DFT results

| formula | symmetry | functional | result |
|---|---|---|---|
| Pd-Pt-Ga compound PdPtGa | Pnma, #62 | r²SCAN | unscreened Drude ħω_p 4.65 eV; smallest principal value of unscreened ħω_p 3.82 eV; localized surface plasmon resonance quality factor −ε1/ε2 at 633 nm 0.39; solar absorptivity of the opaque material 38 %; daylight transmittance of a 10 nm film 25 %; width of the hyperbolic frequency range 0.00 eV |
| Ni-Cu-Al compound Ni₃Cu₂Al₂ | C2/m, #12 | r²SCAN | unscreened Drude ħω_p 5.48 eV; smallest principal value of unscreened ħω_p 4.71 eV; position of the lowest plasmon resonance 18.17 eV; localized surface plasmon resonance quality factor −ε1/ε2 at 633 nm 0.62; solar absorptivity of the opaque material 34 %; daylight transmittance of a 10 nm film 30 % |
| SrMg8Ga4 | I4/mmm | r²SCAN | unscreened Drude ħω_p 5.62 eV; smallest principal value of unscreened ħω_p 4.49 eV; position of the lowest plasmon resonance 11.95 eV; localized surface plasmon resonance quality factor −ε1/ε2 at 633 nm 0.91; solar absorptivity of the opaque material 23 %; daylight transmittance of a 10 nm film 18 % |
| CrRh2Ir | P4/mmm | r²SCAN | unscreened Drude ħω_p 6.78 eV; position of the lowest plasmon resonance 9.39 eV; localized surface plasmon resonance quality factor −ε1/ε2 at 633 nm 0.63; solar absorptivity of the opaque material 24 %; daylight transmittance of a 10 nm film 12 %; width of the hyperbolic frequency range 0.00 eV |
| Pd8SiSb2 | C2/m | r²SCAN | unscreened Drude ħω_p 4.32 eV; smallest principal value of unscreened ħω_p 3.09 eV; localized surface plasmon resonance quality factor −ε1/ε2 at 633 nm 0.34; solar absorptivity of the opaque material 40 %; daylight transmittance of a 10 nm film 30 %; width of the hyperbolic frequency range 0.00 eV |
| Y3Ag2Al3 | Cmcm | r²SCAN | unscreened Drude ħω_p 2.91 eV; smallest principal value of unscreened ħω_p 2.18 eV; position of the lowest plasmon resonance 12.95 eV; localized surface plasmon resonance quality factor −ε1/ε2 at 633 nm 0.36; solar absorptivity of the opaque material 42 %; daylight transmittance of a 10 nm film 38 % |
| La-Ir-Zn-Sn compound La₂Ir₃ZnSn₄ | P4̄m2, #115 | r²SCAN | unscreened Drude ħω_p 3.83 eV; smallest principal value of unscreened ħω_p 2.08 eV; position of the lowest plasmon resonance 14.31 eV; localized surface plasmon resonance quality factor −ε1/ε2 at 633 nm 0.09; solar absorptivity of the opaque material 44 %; daylight transmittance of a 10 nm film 34 % |
| Ba-Pd-In compound Ba₃Pd₃In | Cmcm, #63 | r²SCAN | unscreened Drude ħω_p 2.20 eV; smallest principal value of unscreened ħω_p 1.72 eV; position of the lowest plasmon resonance 9.11 eV; localized surface plasmon resonance quality factor −ε1/ε2 at 633 nm 0.16; solar absorptivity of the opaque material 47 %; daylight transmittance of a 10 nm film 40 % |